DFT results

monoclinic Mg5Sn2 (No. 15) / PBEsol / N(E) within ~0.4 eV of EF 0.388 states/eV per atom